First-principles data

formula  space group  theory  remark  formation energy from the elements [eV atom⁻¹]
K2CdThS4  P2/m  HSE06  doubtful: it includes the strain energy of another functional's geometry  -1.53
Cd4SO3  Cm  PBEsol  -  -0.87